low-temperature monoclinic BaBiO3 in P21/c, (10-1) surface, ending in half a plane of O over O, from the bulk band edges
functional: r2SCAN
ionization potential: 4.56 eV

Hg2ZnS3 in P3m1, (11-20) slab, Hg2ZnS3 termination above Hg2ZnS3, from the bulk band edges
functional: HSE06
ionization potential: 6.08 eV

Ti2Pt2GaBi in I-42d, (101) surface, ending in Pt over TiBi, from the bulk band edges
functional: r2SCAN
ionization potential: 4.53 eV

Ag5InF8 in C2/m, (001) surface, ending in half a plane of Ag over F, from the bulk band edges
functional: HSE06
ionization potential: 7.50 eV

Rb3SmP2S8 in P21, (10-2) surface, ending in S over 2 S, from the bulk band edges
functional: HSE06
remark: 4f levels left out
ionization potential: 5.57 eV

C24H28Nd2O26 in P-1, (110) slab, O (out of 4 O) termination above 3 H (out of CH4O), CHO (out of CH4O), 3 O (out of 4 O) and H, from the bulk band edges
functional: HSE06
remark: 4f levels left out
ionization potential: 5.70 eV

orthorhombic ruthenium sesquisilicide, (100) slab, half a layer of Si termination above Si and Ru, from the bulk band edges
functional: HSE06
ionization potential: 5.03 eV

Pb9O4Br10 in P4/n, (110) surface, ending in half a plane of Br over PbBr, from the bulk band edges
functional: HSE06
ionization potential: 7.08 eV

strontium hafnate in Pnma, (100) slab, 2 O termination above SrO, from the bulk band edges
functional: HSE06
ionization potential: 7.30 eV

NaErCl4 in P2/c, (110) slab, Cl termination above Cl, from the bulk band edges
functional: HSE06
remark: 4f levels left out
ionization potential: 9.19 eV

Ag3FeF8 in P1, (010) slab, F termination above F and Fe, from the bulk band edges
functional: HSE06
ionization potential: 7.93 eV

CaNi2O3(O2) in Pmmn, (011) slab, O termination above O (out of NiO) and Ca, from the bulk band edges
functional: HSE06
ionization potential: 6.67 eV